* monoclinic HfO2 [P21/c], B on Hf's site: DFT-HSE06 (remark: a further charge may be stable; not checked against measurements) maximum stable charge state, q_max 3 e, minimum stable charge q_min -1 e
* adsorbed AlCl3 on β-Si3N4(0001) with surface densities of 6.0 nm⁻² OH and 6.0 nm⁻² NH, coverage 0.67 × 10¹⁴ cm⁻², molecular state: RPBE-D3//r²SCAN+rVV10 (remark: not checked against measurements; the surface is metastable, as it has a lower form; a bond of the surface opens) adsorption energy relative to ½ Al2Cl6 -1.32 eV
* gas-phase dissociation Nb(OEt)⁻ → Nb + OEt⁻: ωB97M-V//ωB97X-D3(BJ) (remark: not checked against measurements) energy change on dissociation at 0 K 3.28 eV
* oxidative addition reaction Co(CH2CHCH2)(CO)2 + SiH4 → CoH(CH2CHCH2)(SiH3)(CO)2 in the gas phase: PBE0-D3(BJ)//ωB97X-D3(BJ) (remark: the same calculation in ωB97M-V missed its lab check on transition metals' reaction enthalpies; the bond is only partly broken in the product) Δ_rH(298 K) -31.1 kJ/mol
* bare Mo(100) following fluorine adsorption, 20.2 × 10¹⁴ cm⁻² F added, in-plane supercell area: 0.79 nm2: r²SCAN+rVV10 (remark: a rebuilt layer, which a real surface needn't reach; r2SCAN+rVV10's magnetism here may be an artefact) broken backbonds per supercell 6
* gas-phase dissociative electron attachment e⁻ + HfCl3(OPh) → HfCl3⁻ + OPh: ωB97M-V//ωB97X-D3(BJ) (remark: not checked against measurements) thermodynamic energy threshold E_thr at 0 K 3.25 eV
* H loss from SiH3Cl* to form SiH2Cl* and H* on the Si-terminated (112) facet of tetragonal-phase MoSi2 already carrying 16.9 Si adatoms per nm², periodic surface cell of 1.24 square nanometres: harmonic transition-state theory on RPBE//rev-vdW-DF2 (remark: the surface itself rearranges; the layer rearranges into a lower form than its reference; the layer has a lower arrangement that the search missed; counts from the reactant's rearranged layer) log₁₀(k_−1/s⁻¹), reverse step, per site with θ = 1 for each reacting adsorbate, T = 300 °C -2.6
* a Si dangling bond (backed by three O) near the interface of SiO2 on Si(111), 4.8 Å into the amorphous SiO2 from interface 2, total charge 0, reaction: Si• + H2 → Si-H + H: HSE06 + transition-state theory with a kT/h prefactor (remark: one path at one site in one model; this method missed its lab check) log10 k_f (k_f in s⁻¹, ZPE-corrected) at 125 °C 10.0, log10 k_f (k_f in s⁻¹, ZPE-corrected) at 400 °C 11.4, common logarithm of the zero-point-corrected back-reaction rate in s⁻¹ at 125 °C 10.6, common logarithm of the zero-point-corrected back-reaction rate in s⁻¹ at 400 °C 11.8
* CH adsorbed on Ni/Si-terminated NiSi(111) precovered with 10.4 Si per nm², 1.16 nm² cell: RPBE//rev-vdW-DF2 (remark: the same calculation in rev-vdW-DF2 missed its lab check on clean surfaces) E_f (vs. CH4(g), H2(g)) 0.87 eV, coverage-induced change in adsorption energy from the clean surface (positive if weaker) -0.43 eV
* beta-Ga2O3 [C2/m], O interstitial, charge +1, spin 1/2, about C1 symmetry, nucleus: O with 1 O at 1.31 Å and 2 Ga at 2.05 to 2.06 Å, part of the defect, 1.31 Å from the atom with the most spin: DD-PBE0 on HSE06 geometries ¹⁷O Fermi contact term -43.8 MHz, axial component of the ¹⁷O hyperfine tensor, (A∥ − A_iso)/2 -76.2 MHz, electric quadrupole interaction constant eQV_zz/h of O-17 -13.1 MHz, atomic spin population (Voronoi partitioning) 0.414 electrons
* amorphous phase of InGaZnO4 (270 K/ps quench), O atom (bonded to 1 In, 1 Ga and 2 Zn; 3.30 Å from the defect) at interstitial H (charge -1; as H on metal; nearest metals Ga at 1.7 Å, Zn at 1.8 Å, Zn at 2.6 Å, In at 3.0 Å and Ga at 3.1 Å): LAK on r²SCAN geometries (remark: such values missed their lab check; a learned potential made the glass; usually not the lowest form at this charge) ¹⁷O NMR quadrupolar coupling parameter C_Q -1.94 MHz
* amorphous SiO2 with 4.1 OH per nm², (2,4-dimethylpentadienyl)(ethylcyclopentadienyl)ruthenium adsorbed on a full inhibitor layer of bis(dimethylamino)dimethylsilane (bound by SiMe2(NMe2)2 + H* → SiC4H12N* + C2H7N; 2.1 per nm²), less one molecule per cell,, 1.45 nm² cell, gas at 10 Pa: transition-state theory on ωB97M-V//r²SCAN+rVV10 (remark: not checked against measurements; one patch of a glass that a learned potential made; the reference layer relaxed to a lower form; the slab has a lower form; with estimated vibrations) base-10 logarithm of the equilibrium fractional coverage of the intact adsorbate at 250 °C, without reactions -6.2